Calculations on Cd3Zn2S4Te [I-4m2] with PET-OMat-S (machine-learned potential) yield a shear modulus (Hill average) of 19.34 GPa, a Young's modulus (Hill average) of 51.75 GPa, an elastic constant C11 of 85.63 GPa, an elastic constant C12 of 27.99 GPa, an elastic constant C13 of 45.53 GPa and an elastic constant C33 of 70.28 GPa.